Calculated properties

Ni1 Rh3 (R-3m, No. 166) | TM | density of states within about 0.2 eV of the Fermi level: 1.410 states/eV per atom | mean Fermi velocity: 3.989 10⁵ m/s | spin polarisation near the Fermi level: -14.50 % | largest spin moment on one atom: 0.596 μB
Hf1 Mo1 Si4 Ti4 (P4/m, No. 83) | DFT (r2SCAN) | density of states within about 0.2 eV of the Fermi level: 0.437 states/eV per atom
Ni1 Ru9 (P-6m2, No. 187), (0001)-plane biaxial strain: -3.6% | hybrid DFT (HSE06) | density of states within about 0.2 eV of the Fermi level: 0.541 states/eV per atom
Co3 Fe1 Mn4 (P4/mmm, No. 123) | DFT (LDA) | density of states within about 0.2 eV of the Fermi level: 1.107 states/eV per atom | spin polarisation near the Fermi level: 71.79 % | shear modulus (Hill average): 105.5 GPa | Young's modulus (Hill average): 277.8 GPa | elastic constant C11: 328.1 GPa | elastic constant C12: 215.8 GPa